DFT results

[r²SCAN] HfZr4Zn5 (P4/mmm), +1.6% uniaxial strain along [100], other dimensions held: density of states within about 0.2 eV of the Fermi energy = 0.261 states/eV per atom, E_strained − E_unstrained = 2.105 meV/atom, uniaxial stress (+ tensile, − compressive) = 2.293 GPa
[GGA-PBEsol] NiCu5 intermetallic (Cmmm, No. 65): density of states within about 0.2 eV of the Fermi energy = 0.385 states/eV per atom
[MS-PBEl] MnCo2Ge (Fm-3m): density of states within about 0.2 eV of the Fermi energy = 0.333 states/eV per atom, average Fermi velocity = 4.894 10⁵ m/s, spin polarization near the Fermi level = 97.43 %, largest single-site spin moment (m_max) = 3.130 μ_B; vs measured: ordered moment = 3.6 μB (L21, for Mn)
[HSE] In2Au2Sn3 intermetallic (I4/mmm, No. 139): density of states within about 0.2 eV of the Fermi energy = 0.325 states/eV per atom
[DFT-LDA] MgScZn (P4/nmm): density of states within about 0.2 eV of the Fermi energy = 0.744 states/eV per atom
[r2SCAN+rVV10] MgMnRhPt (F-43m): density of states within about 0.2 eV of the Fermi energy = 0.343 states/eV per atom, average Fermi velocity = 6.282 10⁵ m/s, spin polarization near the Fermi level = 5.50 %, largest single-site spin moment (m_max) = 4.026 μ_B
[HSE] PdAgSn6 (R-3): density of states within about 0.2 eV of the Fermi energy = 0.382 states/eV per atom
[WC] Pd2AgCu2In intermetallic (P-6m2, No. 187), under 8 GPa: density of states within about 0.2 eV of the Fermi energy = 0.353 states/eV per atom
[rSCAN] scandium aluminum selenide Sc2AlSe (R3m, No. 160), cell parameters taken from Sc2InSe: density of states within about 0.2 eV of the Fermi energy = 0.654 states/eV per atom, average Fermi velocity = 3.053 10⁵ m/s
[GGA-PBEsol] L12 Fe3Ge: density of states within about 0.2 eV of the Fermi energy = 0.771 states/eV per atom, average Fermi velocity = 2.393 10⁵ m/s, spin polarization near the Fermi level = -65.52 %, Voigt–Reuss–Hill shear modulus = 73.28 GPa, VRH-averaged elastic modulus E = 197.1 GPa, elastic stiffness c11 = 259.7 GPa
[r²SCAN] ε-tantalum nitride (P-62m, No. 189): density of states within about 0.2 eV of the Fermi energy = 0.086 states/eV per atom
[AM05] Y3PdIn5 intermetallic (P-62m, No. 189), uniaxially strained by +1.5% along [1-100]: density of states within about 0.2 eV of the Fermi energy = 0.339 states/eV per atom
[r²SCAN] Ni3In2Bi intermetallic (P6/mmm, No. 191), (0001) in-plane biaxial strain of +1.5%: density of states within about 0.2 eV of the Fermi energy = 0.694 states/eV per atom, E_strained − E_unstrained = 5.032 meV/atom, mean biaxial stress (tension positive) = 3.054 GPa
[r2SCAN+SOC] scandium titanium cadmium antimonide Sc2Ti2CdSb (I4mm, No. 107): density of states within about 0.2 eV of the Fermi energy = 0.841 states/eV per atom, largest single-site spin moment (m_max) = 1.066 μ_B, maximum magnitude of the site-projected orbital moment = 0.013 μ_B
[r²SCAN] BaInSn4 intermetallic (Immm, No. 71): density of states within about 0.2 eV of the Fermi energy = 0.346 states/eV per atom
[rev-vdW-DF2] GeSi6C3 (R3m, No. 160): density of states within about 0.2 eV of the Fermi energy = 0.227 states/eV per atom
[GGA-PBEsol] Sc2SbAs (R-3m, No. 166): density of states within about 0.2 eV of the Fermi energy = 0.199 states/eV per atom, average Fermi velocity = 6.632 10⁵ m/s, Voigt–Reuss–Hill shear modulus = 44.47 GPa, VRH-averaged elastic modulus E = 112.9 GPa, elastic stiffness c11 = 134.5 GPa, elastic stiffness c12 = 45.28 GPa
[r²SCAN] Ta4SnC2As (P-6m2), +1.6% biaxial strain in the (0001) plane: density of states within about 0.2 eV of the Fermi energy = 0.323 states/eV per atom, E_strained − E_unstrained = 5.806 meV/atom, mean biaxial stress (tension positive) = 4.262 GPa
[r2SCAN+SOC] CrIr intermetallic (P4/mmm, No. 123) (remark: doubtful: a missing or small moment may come from starting with too little spin, or none): density of states within about 0.2 eV of the Fermi energy = 0.849 states/eV per atom
[HSE] ZrPt2Si2 (I4/mmm), on the lattice of ZrNi2Si2: density of states within about 0.2 eV of the Fermi energy = 0.342 states/eV per atom
[HSEsol] platinum selenide Pt4Se (P-42_1c, No. 114) (remark: doubtful: the average over energy may be far from the value at the Fermi level itself, and can even change the other way): density of states within about 0.2 eV of the Fermi energy = 0.333 states/eV per atom
[SCAN] Ba2Zn7Tl intermetallic (P-4m2, No. 115): density of states within about 0.2 eV of the Fermi energy = 0.592 states/eV per atom
[GGA-PBEsol] MgHf2B6 (P6/mmm): density of states within about 0.2 eV of the Fermi energy = 0.160 states/eV per atom, Voigt–Reuss–Hill shear modulus = 213.3 GPa, VRH-averaged elastic modulus E = 487.2 GPa, elastic stiffness c11 = 553.2 GPa, elastic stiffness c12 = 80.22 GPa, elastic stiffness c13 = 86.08 GPa
[GGA-PBEsol] Pd4CuIn5 (P3m1), -1% biaxial strain in the (0001) plane: density of states within about 0.2 eV of the Fermi energy = 0.416 states/eV per atom, E_strained − E_unstrained = 0.742 meV/atom, mean biaxial stress (tension positive) = -0.659 GPa
[rev-vdW-DF2] Ti5Cu3 (P4/mmm): density of states within about 0.2 eV of the Fermi energy = 0.823 states/eV per atom
[WC] LaIn3 intermetallic (Pm-3m, No. 221) (remark: doubtful): density of states within about 0.2 eV of the Fermi energy = 0.588 states/eV per atom, average Fermi velocity = 4.716 10⁵ m/s
[DFT-LDA] Ba2IrO4 (I4/mmm): density of states within about 0.2 eV of the Fermi energy = 0.547 states/eV per atom
[SCAN] HfNi2Al5 intermetallic (I4/mmm, No. 139): density of states within about 0.2 eV of the Fermi energy = 0.295 states/eV per atom
[r²SCAN] VFeCoAg intermetallic (Pmmm, No. 47) (remark: doubtful: it relaxed to a cell whose proportions differ from the given one's by over 8%): density of states within about 0.2 eV of the Fermi energy = 0.647 states/eV per atom, average Fermi velocity = 3.618 10⁵ m/s, spin polarization near the Fermi level = -12.77 %, largest single-site spin moment (m_max) = 2.824 μ_B, μ_orb of the most magnetic element = 0.054 μ_B
[HSE] gold copper gallium sulfide AuCu2GaS4 (I-42m, No. 121), (001) in-plane biaxial strain of -1%: density of states within about 0.2 eV of the Fermi energy = 0.520 states/eV per atom
[GGA-PBEsol] Ti4MoGeSi2 (Imm2, No. 44), (001) in-plane biaxial strain of +1.2%: density of states within about 0.2 eV of the Fermi energy = 0.625 states/eV per atom, E_strained − E_unstrained = 2.254 meV/atom, mean biaxial stress (tension positive) = 2.047 GPa
[HSE] SrEu3Mg4 intermetallic (P4/mmm, No. 123): density of states within about 0.2 eV of the Fermi energy = 0.747 states/eV per atom, spin polarization near the Fermi level = 2.60 %, Voigt–Reuss–Hill shear modulus = 13.71 GPa, VRH-averaged elastic modulus E = 33.51 GPa, elastic stiffness c11 = 44.20 GPa, elastic stiffness c12 = 0.97 GPa